formula & space group & case & functional & result \\
\hline
CsRbCl2 & P-3m1 & - & HSE06@PBE & theoretical E$_g$ 6.30 eV \\
HfSTe & P$\bar{6}$m2, no. 187 & neutral vacancy on the Te sublattice, supercell size: 24 atoms & PBE+D3(BJ) & average displacement of first-nearest-neighbor atoms away from the defect site 0.266 Å; displacement d$_{max}$ of the most displaced host atom 0.468 Å \\
β-antimony tetroxide & - & (100) surface plane, 8.7 Å thick film & r2SCAN & mean nearest-neighbour (NN) spacing 1.973 Å; separation of the film's two opposite outermost atomic planes 8.087 Å; minimum interatomic distance 1.960 Å \\
NaLiAsPN$_4$ & I$\bar{4}$, no. 82 & (100) surface plane, 12.4 Å thick film & HSE06@PBE & theoretical E$_g$ 2.25 eV \\
HfPtSe$_4$ & - & free-standing 2D crystal & r2SCAN+rVV10 & EA 4.62 eV \\
KCuH$_3$ & I4/mcm, no. 140 & Rb dopant on a K site, 1 in every 8 substituted & r2SCAN & energy of substitution 0.16 eV \\
SrGa$_2$As$_2$ & P2/m, no. 10 & Zn dopant on a Ga site (site 3 of 4), dopant: Zn, 12.5% & LDA & theoretical E$_{LUMO}$ − E$_{HOMO}$ 0.000 eV \\
diyttrium carbide electride & R$\bar{3}$m, no. 166 & (11$\bar{2}$0) surface plane, 9.0 Å thick film & PBE & surface energy per unit area 1.29 J/m² \\
Co$_4$HfZrSi$_4$ & C2/m, no. 12 & (010) surface plane, 3.7 Å thick film & PET-OMat-S (machine-learned potential) & surface energy per unit area 2.25 J/m² \\
Ir$_2$Pd & I4/mmm, no. 139 & neutral Ir-on-Pd antisite, supercell size: 27 atoms & PBE & density of states within about 0.4 eV of the Fermi energy 1.231 states/eV per atom \\
ordered Hf$_{0.5}$Ti$_{0.5}$Si$_2$ & F222, no. 22 & (110) surface plane, 4.2 Å thick film & optB88-vdW & theoretical E$_g$ 0.00 eV \\
KTlCl$_2$ & P$\bar{3}$m1, no. 164 & (10$\bar{1}$0) surface plane, 15.0 Å thick film & PET-OMAD-S (machine-learned potential) & surface energy per unit area 0.15 J/m² \\